HSE run on (101)-oriented YMg4Ca5 surface (P4/mmm, tetragonal), film thickness 11.4 Å finished: computed VBM–CBM gap = 0.00 eV
r²SCAN run on triclinic bismuth tantalate, Ru-on-Bi substitution (Ru_Bi) (site 2 of 2), 1 in every 4 substituted finished: substitution energy E_sub = 2.83 eV